Calculated properties

With SevenNet-l3i5 (machine-learned potential), we obtain for NbMnCoGa in F-43m, no. 216 (remark: without LO-TO splitting) a highest-frequency Γ mode without LO–TO splitting of 224 cm^-1. Calculations on Pb2NbSnO6 in P4mm with MACE-MPA-0 (machine-learned potential) (remark: doubtful: it relaxed to a cell whose proportions differ from the given one's by over 8%; without LO-TO splitting) yield a highest-frequency Γ mode without LO–TO splitting of 840 cm^-1. With MACE-MPA-0 (machine-learned potential), we obtain for NbZrTi₂O₈ in Pmm2, no. 25 (remark: without LO-TO splitting) a highest-frequency Γ mode without LO–TO splitting of 667 cm^-1. Calculations on Tl₂ClI in R-3m, no. 166 with DFT-LDA (remark: without LO-TO splitting) yield a highest-frequency Γ mode without LO–TO splitting of 120 cm^-1.